Computed values

* cubic perovskite rubidium trifluorozincate [Pm3̄m], shear strain of +0.75% between the [110] and [001] directions: BLYP ΔE vs. the undeformed cell 0.097 meV/atom, shear component of the stress tensor 0.276 GPa
* SiGe [Pmm2], +1.5% biaxial strain in the (001) plane: DFT (LDA) ΔE vs. the undeformed cell 4.339 meV/atom, average in-plane stress (tensile positive) 2.191 GPa